First-principles data

## BaAlH5 (Pna21)
r²SCAN results
bulk modulus: 40 GPa

## Ba2ZnOsO6 (Fm-3m)
r²SCAN results
bulk modulus: 144 GPa